Simulation summary

We ran DD-RSH-CAM on germanium at the aluminum position in CuAu-ordered AlGaAs<sub>2</sub> (an ordered alloy) and found that its nearest-neighbour Ge–As distance, charge state -1 is 2.48 Å and its Ge dopant offset from the lattice site at q = -1 is 1.43 Å.